## (10-10)-oriented Pb2CdS2Se surface [No. 164], 14.2-Å-thick slab
DFT (PBEsol) results
VBM depth below vacuum: 4.84 eV

## Al3Ga3As4Sb2 [Cm], (010) surface, 18.8 Å film
HSE06@PBE results
VBM depth below vacuum: 5.00 eV

## SiSn [P63mc], (10-10) surface, 7.3 Å film, hydrogen-capped
DFT (PBEsol) results
VBM depth below vacuum: 4.56 eV

## (010)-oriented YScInN3 surface [No. 44], 7.1-Å-thick slab
DFT (PBE) results
VBM depth below vacuum: 3.89 eV

## (100)-oriented In3Ga2As5 surface [No. 119], 4.3-Å-thick slab
DFT-LDA results
VBM depth below vacuum: 5.15 eV

## SnGeSe2 [No. 26], two-dimensional crystal, N = 3 layers
DFT (PBEsol) results
remark: doubtful
VBM depth below vacuum: 4.79 eV

## ZrPCl [No. 156], two-dimensional crystal, N = 2 layers
DFT-LDA results
remark: doubtful
VBM depth below vacuum: 5.32 eV

## SnBiSbTe4 [No. 160], two-dimensional crystal, N = 2 layers
r2SCAN meta-GGA results
remark: doubtful
VBM depth below vacuum: 4.97 eV

## lonsdaleite (C) [P63/mmc], (0001) surface, 14.6 Å film, hydrogen-capped
DFT (PBEsol) results
VBM depth below vacuum: 3.12 eV

## Mo4SeS3Te4, two-dimensional crystal
HSE06 hybrid DFT results
remark: doubtful
VBM depth below vacuum: 6.19 eV

## CuGaBr4 [No. 10], two-dimensional crystal, 1L nanosheet
PBE+D3(BJ) results
VBM depth below vacuum: 5.11 eV

## SnGeO4, two-dimensional crystal
HSE06 hybrid DFT results
VBM depth below vacuum: 9.69 eV

## (100)-oriented perovskite barium zirconium sulfide surface, 7.1-Å-thick slab
DFT (PBEsol) results
VBM depth below vacuum: 6.05 eV

## gallium telluride [No. 160], two-dimensional crystal, N = 2 layers
DFT-LDA results
remark: doubtful
VBM depth below vacuum: 5.09 eV
observed: GaTe (C2/m): ionisation energy = 4.95 eV

## (11-20)-oriented BaHfSbBi surface [No. 160], 8.8-Å-thick slab
DFT (PBE) results
VBM depth below vacuum: 3.49 eV

## (111)-oriented cubic silver(I) oxide surface [No. 224], 5.6-Å-thick slab
DFT (PBE) results
VBM depth below vacuum: 5.41 eV

## (11-20)-oriented CuPt-ordered Ga2AsSb surface [No. 160], 10.6-Å-thick slab
DFT (PBE) results
VBM depth below vacuum: 4.67 eV

## WMo2S3Se3 [No. 8], two-dimensional crystal, N = 2 layers
rev-vdW-DF2 results
remark: doubtful
VBM depth below vacuum: 4.60 eV

## (11-20)-oriented 2H-aluminum phosphide surface, 17.4-Å-thick slab
HSE06@PBE results
VBM depth below vacuum: 6.15 eV

## 2H-tungsten ditelluride, two-dimensional crystal, N = 4 layers
rev-vdW-DF2 results
VBM depth below vacuum: 4.84 eV

## TlGaSeTe [P3m1], sheet, 1 layer
DFT-LDA results
remark: doubtful
VBM depth below vacuum: 5.37 eV

## MoSeTe [No. 31], two-dimensional crystal, 1L nanosheet
DFT-LDA results
remark: doubtful
VBM depth below vacuum: 5.17 eV

## (100)-oriented magnesium metasilicate surface [No. 12], 20.7-Å-thick slab
revPBE+D3(BJ) results
VBM depth below vacuum: 6.42 eV

## (110)-oriented YScN2 surface [No. 123], 11.8-Å-thick slab
r2SCAN meta-GGA results
VBM depth below vacuum: 3.34 eV